First-principles data

rev-vdW-DF2 run on CH3CHOH on EtCp-precovered Rh(111) (1.9 EtCp/nm²), 1.57 nm² cell finished: adsorbate net charge from Bader charge analysis = -0.14 e, adsorption-induced work function change = 0.00 eV, highest harmonic vibrational frequency of the adsorbate = 3407 cm-1
rev-vdW-DF2 run on O2 adsorbed on Ru(10-15) precovered with 1.2 dmbd per nm², 1.69 nm² cell, dmbd: 2,3-dimethylbutadiene (remark: an adsorbed state may be short-lived; it may split as it lands) finished: adsorbate net charge from Bader charge analysis = -0.85 e, adsorption-induced work function change = 0.21 eV, highest harmonic vibrational frequency of the adsorbate = 601 cm-1
rev-vdW-DF2 run on atomic N coadsorbed with Cp on Ir(111) (Cp preadsorbed at 1.9 per nm²), 1.61 nm² cell (remark: the layer has a lower arrangement that the search missed) finished: adsorbate net charge from Bader charge analysis = -0.78 e, adsorption-induced work function change = 0.02 eV, highest harmonic vibrational frequency of the adsorbate = 536 cm-1
rev-vdW-DF2 run on adsorbed SiHI2 on the Si-terminated tetragonal-phase MoSi2(112) slab with a preadsorbed C6H6 coverage of 1.8 nm⁻², 1.65 nm² cell finished: adsorbate net charge from Bader charge analysis = -0.29 e, adsorption-induced work function change = 0.31 eV, highest harmonic vibrational frequency of the adsorbate = 2076 cm-1
rev-vdW-DF2 run on H2 adsorbed on Mo(110) precovered with 1.7 PhMe per nm², 1.75 nm² cell (remark: the search may have missed a lower arrangement of the layer) finished: adsorbate net charge from Bader charge analysis = -0.20 e, adsorption-induced work function change = -0.05 eV, highest harmonic vibrational frequency of the adsorbate = 2414 cm-1